Simulation summary

* Co₄NiAl₅ in P4/m, -2.4% biaxial strain parallel to (001): PW91 N(E) within ~0.2 eV of EF 0.531 states/eV per atom, electron spin polarization in an energy window around EF 20.00 %, maximum local spin moment 0.234 μB
* SnCdSSe in R3m: PET-OMAD-S (machine-learned potential) volume per atom 23.0 Å^3/atom
* TaNbN2 in P-6m2, P-6m2 order with 62% unlike pairs: PET-MAD-S 1.6 (machine-learned potential) volume per atom 10.8 Å^3/atom
* ScGe₂SbTe₅ in P3m1, -3% biaxial strain parallel to (0001): rev-vdW-DF2 unit cell dimension a 4.088 Å, unit-cell parameter c 17.47 Å, crystal density 6.239 g/cc, nearest-neighbor distance averaged over all atoms 2.901 Å, smallest first-neighbour distance of tellurium 2.862 Å, maximum distance from Te to its first-shell neighbors 3.254 Å